Computed values

crystal	symmetry	system	method	result	expt.
Al3ErNi2	P6/mmm	-	BEEF-vdW	mass per unit volume 6.37 g/cm3; ΔE vs. competing phases -10 meV atom⁻¹; DOS at E_F 0.38 per eV per atom	-
Pd5Se(111) surface	C2/m	-	the study of adsorption in HSE06 (starting from r2SCAN's structures)	C adsorption energy (HSE06) 1.622 eV	-
patrónite (vanadium tetrasulfide)	-	-	r2SCAN+rVV10	E_form -0.66 eV per atom	-
thallium antimony telluride	R-3m	-	HSE06 hybrid DFT	calculated minimum vertical gap between the valence and conduction bands 0.45 eV; calculated band-gap energy (incl. SOC) 0.18 eV; mass per unit volume 7.10 g/cm3; ΔE vs. competing phases -20 meV atom⁻¹	density 7.34 g/cm³ (X-ray density)
LiSi3Sr2	Fddd	-	r2SCAN meta-GGA	mass per unit volume 3.07 g/cm3; ΔE vs. competing phases -17 meV atom⁻¹; atomisation energy per atom 3.71 eV per atom; DOS at E_F 0.08 per eV per atom	-
Cr2Si6V	C222	-	r2SCAN meta-GGA	equilibrium crystal shape (ECS) elongation 1.06; flatness of the Wulff construction 1.03; weighted surface energy γ̄ (Wulff shape) 2.02 J/m²; energy of formation for a particle 5 nanometres in size -0.119 eV per atom; equilibrium crystal shape (ECS) sphericity Ψ 0.95	-
Ge38I8NbSb7	R3	-	HSEsol	cell volume per atom 23.4 Å^3/atom	-
Hf3ZrC4	Pm-3m	-	DFT (PBEsol)	mass per unit volume 11.34 g/cm3; ΔE vs. competing phases 3 meV atom⁻¹; DOS at E_F 0.14 per eV per atom	-
C5HfTa5(010) surface	C2/m	-	BEEF-vdW, on RPBE's structures	E_ads(H) from BEEF-vdW -0.34 eV	-
Ba3Bi4In4	C2/m	-	r2SCAN+rVV10	cell volume per atom 38.3 Å^3/atom	-
Sr2Zn2As3	C2/m	-	r2SCAN+rVV10	CBM effective mass 0.29 m₀	-
V4SiC2	Cmcm	-	r2SCAN meta-GGA	equilibrium crystal shape (ECS) elongation 1.2; flatness of the Wulff construction 1.04; percentage area of the main crystallographic form in the equilibrium habit 61 %; weighted surface energy γ̄ (Wulff shape) 2.27 J/m²; energy of formation for a particle 5 nanometres in size -0.400 eV per atom; equilibrium crystal shape (ECS) sphericity Ψ 0.87	-
NO32Si7Sr16	P1	-	r2SCAN0	cell volume per atom 13.8 Å^3/atom	-
CZTSe	I-42m	-	r2SCAN meta-GGA	energy cost of the most favourable interchange of two atoms of different species 0.13 eV	-
O8Sc2V3	C2/m	-	HSE06 hybrid DFT	E_form -3.10 eV per atom	-
In2Sc3Te6	C2/m	C_i defect	r2SCAN meta-GGA	C–host binding energy for a single guest atom -2.91 eV; partial atomic volume of a single added C atom -5.8 Å^3; M_tot(host cell + one C atom) − M_tot(host cell) 0.00 μ_B	-
BaGe3Ni5	Cmcm	-	r2SCAN meta-GGA	E_form -0.40 eV per atom	-
Ba2CdAs2	Ibam	-	r2SCAN meta-GGA	net magnetization 0.00 μB per atom	-
BaNi3Si2	P63/mmc	-	r2SCAN meta-GGA	mass per unit volume 6.09 g/cm3; ΔE vs. competing phases 41 meV atom⁻¹; atomisation energy per atom 4.72 eV per atom; DOS at E_F 0.59 per eV per atom	-
copper chromium selenophosphate	C2	-	r2SCAN meta-GGA	mass per unit volume 4.64 g/cm3; ΔE vs. competing phases -13 meV atom⁻¹; atomisation energy per atom 3.27 eV per atom	-
NiTe2V	Pmna	-	r2SCAN, with faces that a learned potential relaxed and DFT didn't	formation energy of a 5 nm nanoparticle from MLIP-relaxed slabs (no DFT relaxation) -0.297 eV per atom	-
Mn5Co6Ge	Immm	(100) surface	r2SCAN meta-GGA	vacuum work function 4.41 eV	-
AgInMg2Te4	I-42m	-	HSE06 hybrid DFT	calculated E_g 2.06 eV	-
Ba2CrMoO6	I4/mmm	-	r2SCAN+U	cell volume per atom 12.9 Å^3/atom	-
NbSe4Tl3	I-43m	-	HSE06 hybrid DFT	calculated minimum vertical gap between the valence and conduction bands 2.63 eV; calculated band-gap energy (incl. SOC) 2.26 eV	-
Ag2Ga2TeS3	C2	-	HSE06 hybrid DFT	calculated minimum vertical gap between the valence and conduction bands 1.91 eV; calculated band-gap energy (incl. SOC) 1.86 eV	-
NZr3	Immm	no spin	r2SCAN meta-GGA	mass per unit volume 6.49 g/cm3; atomisation energy per atom 6.46 eV per atom; DOS at E_F 0.628 per eV per atom	-
O15SZn8	R3	-	r2SCANh	calculated E_g 3.41 eV	-
PtSr2Zn	R3m	-	rev-vdW-DF2	cell volume per atom 32.3 Å^3/atom	-
AlGaSb2	R3m	-	r2SCAN+rVV10	E_form -0.21 eV per atom	-
MgTe2Zn	P-4m2	-	r2SCAN+rVV10	E_form -0.76 eV per atom	-
O14Ru3Sr6	P3	-	r2SCAN meta-GGA	equilibrium crystal shape (ECS) elongation 1.07; flatness of the Wulff construction 1; percentage area of the main crystallographic form in the equilibrium habit 53 %; weighted surface energy γ̄ (Wulff shape) 0.566 J/m²; energy of formation for a particle 5 nanometres in size -2.098 eV per atom; equilibrium crystal shape (ECS) sphericity Ψ 0.91	-